orthorhombic iron(II) disulfide
functional: r²SCAN
formation energy: -0.52 eV per atom
expt.: formation enthalpy = -169.5 kJ/mol (marcasite, 298 K)

LiSr₂Ac₃Al₂Ta₂O₁₅ (R3̄c)
functional: r²SCAN
formation energy: -3.40 eV per atom

potassium magnesium phosphate (P2₁), spin-restricted
functional: r²SCAN
formation energy: -2.72 eV per atom

ordered Ba₀.₅Ca₀.₅Al₄ (P4/mmm)
functional: r²SCAN
formation energy: -0.24 eV per atom

AcBi₂ (C2/m)
functional: r2SCAN+rVV10
formation energy: -0.85 eV per atom

Ti₃TaFe₂NiIrAs₄ (Pmm2)
functional: r²SCAN
formation energy: -0.70 eV per atom

Na₂LiMgB₆C₆ (P312)
functional: PBEsol
formation energy: -0.10 eV per atom

Be2PoTe (R3m)
functional: r2SCAN+rVV10
formation energy: -0.28 eV per atom

TaB (Cmcm)
functional: r²SCAN
formation energy: -0.89 eV per atom

TlCuHfTe₃ (Cmcm)
functional: r2SCAN+rVV10
formation energy: -0.63 eV per atom

HfPd₅Al₂ (I4/mmm)
functional: r²SCAN
formation energy: -0.90 eV per atom

Mg₄VO₅ (R3̄m)
functional: r2SCAN+U
formation energy: -2.86 eV per atom

MnFe₂TiO₆ (Pna2₁)
functional: r2SCAN+U
formation energy: -2.21 eV per atom

Sc₃P₂Te (P6₃/mmc)
functional: r2SCAN+rVV10
formation energy: -1.68 eV per atom

ordered Ba₀.₅Sr₀.₅ZrSe₀.₅S₂.₅ (Pmc2₁)
functional: r2SCANh
formation energy: -2.10 eV per atom

lutetium tungstate (Ia3̄d)
functional: r2SCANh
formation energy: -2.77 eV per atom